formula & case & method & remark & reverse activation barrier from the separately adsorbed products [eV] \\
\hline
elementary step SiH$_{4}$* + F* ⟶ SiH$_{3}$* + HF* on F-precovered Mo(110) at 10.7 F per nm² & lateral cell area: 1.12 nm² & rev-vdW-DF2 & this method missed its lab check on clean surfaces' barriers; an adsorbed state may be short-lived; the layer rearranges into a higher form than its reference, and a lower one may exist; the layer has a lower arrangement that the search missed; the barrier may be too high, as the path starts above the reactants' lowest state; only an estimate, as no saddle converged & 1.58 \\